{"formula": "reaction Ru(C6H6)(tmm)* → Ru(CH2C(CH)CH2)(C6H6)* + H* on Ru(0001) precovered with 10.1 O per nm²", "case": "1.59 nm² cell, tmm: trimethylenemethane", "xc": "RPBE//rev-vdW-DF2", "remark": "any barrier to entering the layer is left out", "E_TS − E(gas-phase reactant) [eV]": 1.82}
{"formula": "surface reaction Mo(C6H6)2* → Mo(cyclo[CCHCHCHCHCH])(C6H6)* + H* on Mo(321) with a preadsorbed NH coverage of 10.8 per nm²", "case": "1.67 nm² cell", "xc": "optB88-vdW//rev-vdW-DF2", "remark": "the same calculation in rev-vdW-DF2 missed its lab check on clean surfaces' barriers", "E_TS − E(gas-phase reactant) [eV]": -0.06}
{"formula": "the reaction Rh(EtCp)(chd)* → Rh(EtCp)* + chd* on Rh(111) precovered with 5.7 NH per nm²", "case": "1.57 nm² cell, chd: 1,3-cyclohexadiene", "xc": "RPBE//rev-vdW-DF2", "remark": "the path may rise further; a lower path may have been missed; only an estimate, as no saddle converged", "E_TS − E(gas-phase reactant) [eV]": 2.25}
{"formula": "reaction CoCp(CO)2* → Co(cyclo[CCHCHCHCH])(CO)2* + H* on Si-terminated CoSi2(111) precovered with 6.1 Co per nm²", "case": "1.49 nm² cell", "xc": "rev-vdW-DF2", "remark": "this method missed its lab check on clean surfaces' barriers", "E_TS − E(gas-phase reactant) [eV]": -2.40, "ΔE_a,app (covered − clean), with gas-phase reference states [eV]": -1.87}